First-principles data

Fe<sub>3</sub>Ti<sub>2</sub>Si (P-3m1); rSCAN (remark: doubtful: it includes the strain energy of another functional's geometry); formation energy referenced to the Pm-3m phases of FeSi and FeTi -176.1 meV per atom